The point defect In_{Sn} in ordered Sn0.2Si0.8C (#156) (1 in every 4 substituted) was studied in r2SCAN+rVV10 (remark: doubtful: it includes the strain energy of another functional's geometry), where its substitutional energy equals 0.61 eV.
A (111) film of Fe3Ga (about 8 Å thick, with Ni for the outermost Fe) was studied in DFT-LDA, where its magnetic moment equals 1.05 μB/atom.
Within DFT (PBE), the neutral point defect Ga_{i} in InGaPAs (#1) (24-atom supercell) is found to have a theoretical highest occupied to lowest unoccupied eigenvalue gap of 0.000 eV.
ruthenium metal (111) (#225) (film thickness 8.7 Å) was studied in DFT (PBEsol), where its DOS near E_F (about ±0.2 eV) equals 1.619 states/eV per atom.
Within WC, Fe3NiP2 (100) (#31) (film thickness 3.5 Å) is found to have a vacuum work function of 4.42 eV.
Within HSE06 hybrid DFT, silicon (110) (slab thickness 17.4 Å, H-passivated) is found to have a theoretical smallest direct gap of 1.508 eV. In the lab, bulk Si (Fd-3m) shows a smallest direct gap of 3.5 eV (298 K, at zone centre).
A sheet of BiSbTe3 was studied in HSE06 hybrid DFT, where its ionization energy equals 5.55 eV.
PtNiGeSi (P21/m) was studied in PET-OMat-S (machine-learned potential), where its bulk modulus equals 147 GPa.
Within DFT (PBE), molybdenum mononitride (11-20) (#194) (film thickness 4.3 Å) is found to have a vacuum work function of 4.05 eV. In experiments on MoN (phase not stated), the work function is 5.33 eV (capacitor top electrode material).
Within DFT (PBEsol), ordered ZnSe0.2Te0.8 (11-20) (#160) (film thickness 4.2 Å) is found to have a specific surface energy of 0.27 J/m2.
Zr2TiNbN4 (010) (#12) (film thickness 6.3 Å) was studied in r2SCAN meta-GGA, where its theoretical band gap E_g equals 0.00 eV.
Within HSE06 hybrid DFT, ordered InP0.5As0.5 (11-20) (#160) (film thickness 4.3 Å) is found to have a theoretical smallest direct gap of 2.365 eV.